Computed values

GGA-PBEsol run on LaNb2Al4 in I4/mmm, neutral La-on-Nb antisite, 28-atom cell finished: density of states within about 0.4 eV of the Fermi level = 0.645 states/eV per atom
rVV10 run on Hf3ZrS7Te in Pm, neutral H interstitial defect, 24-atom supercell finished: density of states within about 0.4 eV of the Fermi level = 0.248 states/eV per atom
r²SCAN run on intermetallic CrRh in P4/mmm, Pd dopant on a Rh site, 1/16 substitution finished: density of states within about 0.4 eV of the Fermi level = 0.972 states/eV per atom
SOGGA run on intermetallic Ni9In2Sn in P4/mmm, Zn dopant on a Ni site (site 1 of 4), 1/36 substitution finished: density of states within about 0.4 eV of the Fermi level = 1.167 states/eV per atom, net spin moment of the cell = 0.004 μB, largest spin moment on one atom = 0.000 μB
GGA-PBEsol run on Np in P4/nmm finished: density of states within about 0.4 eV of the Fermi level = 2.492 states/eV per atom
vdW-DF2 run on Ba2ZnGa4Si3 (barium zinc gallium silicide) in P-4m2 finished: density of states within about 0.4 eV of the Fermi level = 0.300 states/eV per atom
HSE06+D3(BJ) run on Ta5CdS12 in P31m, middle pair finished: density of states within about 0.4 eV of the Fermi level = 0.253 states/eV per atom
HSE run on intermetallic SrMg2In9 in P4/mmm, neutral Mg on the In site (site 4 of 4), 24-atom supercell finished: density of states within about 0.4 eV of the Fermi level = 0.375 states/eV per atom
GGA-PBEsol run on TiMo2Si2C5 in R3m, Ta dopant on a Ti site, 1/4 substitution finished: density of states within about 0.4 eV of the Fermi level = 0.367 states/eV per atom
GGA-PBEsol run on Hf8TeSeS2 in Imm2 finished: density of states within about 0.4 eV of the Fermi level = 0.443 states/eV per atom, energy of mixing from Hf4SeS and Hf4TeS in the P-6m2 structure = 13.16 meV/atom
HSE run on Ta2Ag in P-1 finished: density of states within about 0.4 eV of the Fermi level = 0.637 states/eV per atom
r²SCAN run on intermetallic Ti2Co2Cu in P4/mbm finished: density of states within about 0.4 eV of the Fermi level = 0.700 states/eV per atom, shear modulus (Hill average) = 69.46 GPa, Young's modulus (Hill average) = 183.8 GPa, elastic constant C11 = 248.6 GPa, elastic constant C12 = 148.0 GPa, elastic constant C13 = 118.0 GPa
HISS run on fluorite-type PtSn2 in Fm-3m finished: density of states within about 0.4 eV of the Fermi level = 0.263 states/eV per atom
r2SCAN+D3(BJ)-ATM+SOC run on BaSr15 in P4/mmm, neutral Sr vacancy (site 6 of 7), 32-atom cell finished: density of states within about 0.4 eV of the Fermi level = 1.275 states/eV per atom
GGA-PBEsol run on Sc7P3 (scandium phosphide) in P6_3mc finished: density of states within about 0.4 eV of the Fermi level = 0.996 states/eV per atom
GGA-PBEsol run on InCr3VTe8 in R3m, neutral Te vacancy (next to 3 Cr), 26-atom cell finished: density of states within about 0.4 eV of the Fermi level = 0.385 states/eV per atom, spin polarisation near the Fermi level = 72.29 %, net spin moment of the cell = 21.69 μB, largest spin moment on one atom = 3.274 μB
r²SCAN run on Sc5ZrSb6 (scandium zirconium antimonide) in C2/m finished: density of states within about 0.4 eV of the Fermi level = 0.283 states/eV per atom
optB88-vdW run on intermetallic Ca3Pd4Al4 in I-42m, neutral vacancy on the Ca sublattice (site 2 of 2), 33-atom supercell finished: density of states within about 0.4 eV of the Fermi level = 0.481 states/eV per atom
OFR2 run on TaNbWMo in Cmm2, neutral Ta-on-W antisite, 36-atom cell (remark: doubtful) finished: density of states within about 0.4 eV of the Fermi level = 0.746 states/eV per atom
MVS run on intermetallic Nb2Pt9Au in P4/mmm, neutral Au on the Nb site, 24-atom supercell finished: density of states within about 0.4 eV of the Fermi level = 0.697 states/eV per atom
GGA-PBEsol run on intermetallic Ti3NbRu3Co in Amm2, Mn dopant on a Co site, 1/4 substitution finished: density of states within about 0.4 eV of the Fermi level = 0.600 states/eV per atom, spin polarisation near the Fermi level = 13.35 %, net spin moment of the cell = 3.808 μB, largest spin moment on one atom = 1.201 μB
HSE run on FeCu2Al4 in I4/mmm finished: density of states within about 0.4 eV of the Fermi level = 0.345 states/eV per atom
GGA-PBEsol run on PtPdGe4 (platinum palladium germanide) in R-3m, neutral vacancy on the Ge sublattice (next to 1 Pd and 3 Pt), 24-atom supercell finished: density of states within about 0.4 eV of the Fermi level = 0.393 states/eV per atom
r²SCAN run on intermetallic LiRhGa2 in Fm-3m finished: density of states within about 0.4 eV of the Fermi level = 0.360 states/eV per atom